compound; symmetry; case; theory; N(E) within ~0.4 eV of E_F [states/eV per atom]
HfZr₃Se₆Te₂; P3m1, no. 156; at 4.5 GPa; LDA; 0.254